Q: What does r²SCAN give for the Ba-Al-Zn compound Ba₃Al₂Zn in P4/mmm, no. 123?
A: The mean atomic volume is 35.3 A^3/atom.